Calculated properties

Crystal; System; Functional; Remark; Result
Ga-Zn-O in the amorphous phase (Ga:Zn at. ratio 5:1); Ga atom (bonded to 5 O at 1.87 to 1.97 Å), no defects, quench #6; HSE06 on r2SCAN geometries; "such values missed their lab check; a learned potential made the glass"; quadrupole coupling C_Q of ⁷¹Ga 12.7 MHz
amorphous Ga2O3; "Ga atom (bonded to 4 O; 3.42 Å from the defect) at an O vacancy (charge +2; the missing O was bonded to 4 Ga; nearest metals Ga at 2.1 Å, Ga at 2.1 Å, Ga at 2.3 Å, Ga at 2.4 Å and Ga at 3.1 Å)"; r²SCAN; "such values missed their lab check; a learned potential made the glass"; "quadrupole coupling C_Q of ⁷¹Ga 12.1 MHz; field-gradient asymmetry η 0.72"
In-Ga-O in the amorphous phase (In:Ga at. ratio 1:5); Ga atom (bonded to 5 O at 1.84 to 2.05 Å), no defects, quench #8; r²SCAN; "such values missed their lab check; a learned potential made the glass"; "quadrupole coupling C_Q of ⁷¹Ga -11.7 MHz; field-gradient asymmetry η 0.19"
In-Ga-Zn oxide (amorphous, 1:4:1 metal atomic ratio); "Ga atom (bonded to 4 O; 3.89 Å from the defect) at interstitial H (charge -1; as a hydroxyl; nearest metals Ga at 2.5 Å, Ga at 2.7 Å, In at 2.7 Å, In at 2.7 Å and Zn at 2.8 Å)"; HSE06 on r2SCAN geometries; "such values missed their lab check; a learned potential made the glass; metals trap two of the electrons, and in HSE06 such forms are almost never as stable as charge +1; includes a lasting rearrangement of the glass"; quadrupole coupling C_Q of ⁷¹Ga 15.5 MHz